hydrogenated amorphous silicon carbonitride (a-SiCN:H, 39 at.% H, Si₃₆N₂₂C₂₈H₅₄ cell), reaction Si-C + H2S → Si-SH + H-C of one molecule with one Si-C bond, transition state for one representative 1.84 Å Si–C bond, attacked Si coordinated by 2 N and 2 C, leaving C by 2 H and 2 Si at 106°, 113° and 114° to that bond by r2SCAN+rVV10 (remark: the glass is a bond-switching model) → imag. freq. (rest of host fixed) 273 cm⁻¹, distance between the attacked Si and the leaving C 2.18 angstrom, Si···S separation of the attacked centre and the guest molecule's S 2.79 angstrom, distance of the transferred hydrogen atom from the molecule's sulfur atom 1.94 angstrom, d(C_leaving–H_transferred) 1.22 angstrom